Calculated properties

Y₅ScN₆ (space group C2/m), N self-interstitial by HSE -> (+1/0) CTL above the VBM 0.49 eV, (+1/0) CTL below the CBM 0.58 eV, (0/-1) CTL above the VBM 0.49 eV, (0/-1) CTL below the CBM 0.58 eV
rhombohedral YOF(0001) on tetragonal Bi₂O₂Se(101) by r²SCAN+rVV10 with HSE06 band edges -> conduction-band edge of YOF above that of Bi₂O₂Se 2.92 eV
Ca₃La (space group P4/nmm) by r²SCAN -> lanthanum electric field gradient (Vzz) 1.04 ×10²¹ V/m², La-site field-gradient asymmetry parameter 0.43, absolute value of eQV_zz/h at the lanthanum nucleus 5.16 MHz, La NQR frequency ν_NQR (highest line) 1.09 MHz
SrMo3O6(PO4)2 (space group P21/m), at 300 K by r²SCAN+U -> median group velocity vg of the heat carriers in the most thermally resistive direction 2.0 km s⁻¹, median lifetime of the phonons responsible for heat conduction along the hardest heat-flow direction 11 ps
Sr₄BiAsO (space group I4mm), electrons in the conduction band by HSE06 + spin-orbit coupling -> maximum PF/τ at 300 K 3.7 ×10¹⁰ W/(m K² s), maximum PF/τ at 600 K 12 ×10¹⁰ W/(m K² s), maximum PF/τ at 900 K 24 ×10¹⁰ W/(m K² s)
EuIrSiN (space group P4/nmm) by r²SCAN+U -> Curie–Weiss θ 44 K
BiSb₃Te₆ (space group R-3m) by r²SCAN + spin-orbit coupling (remark: The undoped crystal's own electrons and holes change the coefficient by 10 μV/K or more up to 10¹⁸ per cm³ at 300 K, up to 10¹⁹ at 600 K and up to 10²⁰ at 900 K, and the second set's often at heavier doping and lower temperature too. Those values hang on the gap, and on giving electrons and holes the same relaxation time. r2SCAN usually makes a gap too narrow. HSE06 gives these bands a gap of 0.14 eV) -> intrinsic Seebeck coefficient along the a axis at 900 K 21 μV/K
Cd(0001) on top of B-ended W₂B(001) by r²SCAN+rVV10 -> metal–substrate work of adhesion Wa (not exceeding 2σ_metal) 1.03 J/m²
Y₃Cu₃Al (space group C2/m) by r²SCAN -> magnetization M 0.00 μB per atom
Sr₂Rh₃Pt (space group R-3m) by r²SCAN -> platinum electric field gradient (Vzz) -23.4 ×10²¹ V/m², Pt-site field-gradient asymmetry parameter 0.00
Sc4PdAu2Zn (space group R-3m) by r²SCAN -> absolute value of eQV_zz/h at the gold nucleus 32.4 MHz, Au NQR frequency ν_NQR (highest line) 16.2 MHz
Be2(BO3)F (space group R-3c), at 300 K by r²SCAN -> κL,a 14 W m-1 K-1, κ_lat (b axis) 14 W m-1 K-1, c-axis lattice thermal conductivity 12 W m-1 K-1
TiVMn₂ (space group P4/mmm) by r²SCAN -> B 40.8 GPa, universal elastic anisotropy index 0.64
Li8OsO6 (space group P-1) by r²SCAN -> osmium electric field gradient (Vzz) 24.9 ×10²¹ V/m², Os-site field-gradient asymmetry parameter 0.45, absolute value of eQV_zz/h at the osmium nucleus 517 MHz, Os NQR frequency ν_NQR (highest line) 267 MHz
orthorhombic MgSiN2 (space group Pna21), O on N's site, site 4a at 0.05 0.6 0.36, in the growth that favours it most by r²SCAN with HSE06 band edges -> ΔEf(q = -3) with the Fermi energy at the VBM 19.80 eV
rhombohedral Bi₂GeTe₄(0001) on cubic SrTiO₃(110) by r²SCAN+rVV10 with HSE06 band edges (remark: this method missed its lab check) -> conduction-band edge of Bi₂GeTe₄ above that of SrTiO₃ -1.20 eV